DFT results

Within r²SCAN, the random-alloy phase of Ba5Nb3TaO15 [P-3m1] is found to have an alloy mixing energy E_mix of -0.3 meV atom⁻¹, an interaction parameter Ω of -0.009 eV per shared site, a calculated density of 6.66 g/cm³ and an excess volume relative to Vegard's law of 0.0 %. Within r2SCAN on a learned potential's paths, migration of the O interstitial in Sr2Nb5O9 [P4/mmm] (path: the easiest) is found to have a diffusion energy barrier of 0.57 eV. Within r²SCAN, a neutral N vacancy defect (Vac_{N}) in rocksalt manganese mononitride [Fm-3m] (under nitrogen-rich conditions) is found to have a formation energy of the unrelaxed defect of 0.92 eV and a change in total magnetization of 0.0 μ_B. Se replacing P (Se_{P}) in CuP10 [P-1] (Wyckoff 2i, x = 0.25, y = 0.91, z = 0.55, growth conditions giving the defect its lowest formation energy) was studied in r2SCAN+rVV10 with HSE06 band edges, where its midgap formation energy equals 0.98 eV.